DFT results

When the recoil ejection of SiHCl2 from the surface of H/Si(100)-(2×1) (1 H per dimer atom) + HCl (2.5 nm⁻²) (outward momentum normal to the surface imparted to the entire SiHCl2 moiety, attached via 1 Si–Si bond with its Si lying 1.08 Å beneath the topmost atom, 1.18 nm² simulation cell, 0 K) is calculated with PBEsol on r2SCAN geometries (remark: the same calculation in r2SCAN missed its lab check on differences between elements' cohesive energies), the single-point removal energy of neutral SiHCl2 with no geometry optimization is 2.98 eV.
We ran optB88-vdW//r2SCAN+rVV10 on the reaction O-H* + Hf(MeCp)2Me(OMe) → O-Hf(MeCp)2(OMe)* + CH4 (Hf(MeCp)2Me(OMe) = methoxo(methyl)bis(methylcyclopentadienyl)hafnium) at a full inhibitor layer of (dimethylamino)trimethylsilane (bound by SiMe3(NMe2) + H* → SiC3H9* + C2H7N; 2.8 per nm²) on amorphous SiO2 with 4.1 OH per nm² (1.45 nm² cell) (remark: not checked against measurements; a structure isn't fully relaxed; from a constrained structure, not a true saddle; one patch of a glass that a learned potential made; the slab has a lower form) and found that its TS energy relative to separated reactants is 2.53 eV, its ETS − EIS, with the adsorbed state as initial state (IS) is 3.50 eV and its change in transition-state energy on inhibition, inhibited minus uninhibited, most favourable site on each surface is 3.59 eV.
When an O atom (bonded to Mo) of intact adsorbed MoO2Cl2 on bare AlN (10-10) substrate (adsorbate coverage of 1.08 per nm²) is calculated with r2SCAN ΔSCF on r2SCAN+rVV10 geometries (remark: not checked against measurements; partly dissociated, with a bond stretched by over 18%; at best metastable, as a reacted form is lower; less sure, as electrons probably drifted into a level that the hole pulls down), the O 1s XPS chemical shift referenced to the O atom bonded to Mo in the free MoO2Cl2 molecule is -2.14 eV and the final-state contribution to the O 1s core-level shift relative to O bonded to Mo in gas-phase MoO2Cl2 is -1.71 eV.
We ran r2SCAN+rVV10 on a surface W atom (bonded to H and 10 W, and to C of the adsorbate; level with the adsorbate-free surface's top heavy atom; one of 3 alike) beside reacted Pt(MeCp)Me3 (split into C8H13Pt (on W) and CH3 (on W)) on bare W(110) (coverage 0.88 per nm²) (remark: other products may be lower) and found that its W-H bond distance is 2.12 angstrom, its shortest W–W bond length is 2.70 angstrom, its longest W–W bond length is 3.17 angstrom and its surface–adsorbate W–C bond length is 2.41 angstrom.
When an O atom (bonded to 1 In and 2 Ga; 3.22 Å from the defect) at interstitial H (charge +1; as a hydroxyl; nearest metals In at 2.5 Å, In at 2.7 Å, Ga at 2.7 Å, Ga at 2.9 Å and In at 3.1 Å) in amorphous InGaZnO4 is calculated with HSE06 on r2SCAN geometries (remark: such values missed their lab check; a learned potential made the glass), the C_Q(¹⁷O) is 5.80 MHz.
We ran transition-state theory on optB88-vdW//r2SCAN+rVV10 on the reaction O-H* + Hf(NMe2)4 → O-Hf(NMe2)3* + HNMe2 (Hf(NMe2)4 = tetrakis(dimethylamido)hafnium) at a full inhibitor layer of trichloro(propyl)silane (bound by Si(nPr)Cl3 + H* → SiC3H7Cl2* + HCl; 2.5 per nm²), less one molecule per cell, on amorphous HfO2 film surface with an areal OH density of 6.7/nm² (1.19 nm² supercell, gas pressure 10 Pa) (remark: not checked against measurements; a surface atom is drawn up, over an unknown barrier; from a constrained structure, not a true saddle; one patch of a glass that a learned potential made; the top may be a constrained point on the way into the layer; with estimated vibrations) and found that its lg(r_net / s⁻¹) per site, competing pathways excluded, T = 150 °C is -4.1, its lg(r_net / s⁻¹) per site, competing pathways excluded, T = 250 °C is -4.4 and its lg(r_net / s⁻¹) per site, competing pathways excluded, T = 350 °C is -4.5.
When an ordered monolayer of the carboxylic acid C12H24O3 (R-COOH → RCOO* + H*, R = 11-hydroxyundecyl, H* on a surface anion) on uncoated Cu2O(111) substrate (surface density 4.84 molecules per nm², 3 in each cell) is calculated with rev-vdW-DF2 (remark: a non-stoichiometric surface may be more stable; not every molecule is bonded to the surface; protons moved, so the layer isn't quite the equation's product; includes a rearrangement of the surface), the gauche defect count of the molecular tails is 0 per cell, the ⟨N_bonds⟩ (molecule–surface) is 1 per molecule and the mean O_ads–Cu_surf bond length is 2.05 angstrom.
When reacted HI (split into I (on Ru) and H (on Ru)) on pristine Ru(0001) (adsorbate coverage of 0.99 per nm²) is calculated with r2SCAN on r2SCAN+rVV10 geometries (remark: other products may be lower), the post-adsorption work function φ is 4.73 eV.
We ran r²SCAN on an In atom (bonded to 5 O; to 4 O without the defect; 3.53 Å from the defect) at interstitial H (charge -1; as H on metal; nearest metals Ga at 1.6 Å, In at 2.5 Å, In at 2.7 Å, Ga at 3.2 Å and Ga at 3.3 Å) in amorphous multicomponent oxide with In, Ga and Zn cations in a mole ratio of 3:2:1 (remark: such values missed their lab check, which had only other elements; a learned potential made the glass; usually not the lowest form at this charge; includes a lasting rearrangement of the glass) and found that its C_Q(¹¹⁵In) is 414 MHz and its η (EFG) is 0.85.
When the gas-phase ion-pair formation e⁻ + Ru(EtCp)2 → Ru(EtCp)⁺ + EtCp⁻ + e⁻ is calculated with PBE0-D3(BJ)//ωB97X-D3(BJ) (remark: not checked against measurements), the thermodynamic threshold (T = 0 K) is 9.74 eV.
When rock salt titanium nitride is calculated with LAK (remark: not checked against measurements), the resistivity–mean free path product, constant-λ approximation is 6.00 ×10⁻¹⁶ Ω m².
When an B atom occupying an W site in amorphous W2N (site-averaged) is calculated with PBEsol on r2SCAN geometries (remark: not checked against measurements; a learned potential made the glass; some hops differ from the host atom's; only 1 site gave a value; sites were chosen for an easy hop of the host's atom), the binding energy to a neighboring W vacancy (positive = attractive) is 0.11 eV and the relative activation energy for vacancy hopping vs W (barrier difference less binding) is -0.04 eV.